Q: What does PBEsol+DMFT give for Co3N (space group P6322)?
A: The largest screened d-shell local moment in the paramagnetic phase is 0.568 Bohr magnetons and the instantaneous d-shell moment (maximum over sites) is 1.575 Bohr magnetons.